formula & system & method & remark & Φ$_{bare}$ [eV] \\
\hline
pristine (111) facet of Cu & ordered monolayer of the amine C4H11N (R-NH2 → RNH2*, R = butyl), areal density 5.21 nm⁻², 2-molecule supercell & r2SCAN+rVV10 on rev-vdW-DF2 geometries & not checked against measurements & 4.95 \\
pristine (110) facet of Mo & ordered monolayer of the phosphonic acid C18H39O3P (R-PO(OH)2 → RPO3* + H2, R = octadecyl), areal density 3.58 nm⁻², 1-molecule supercell & optB88-vdW on rev-vdW-DF2 geometries & not checked against measurements; noisy by about 0.05 eV & 4.85 \\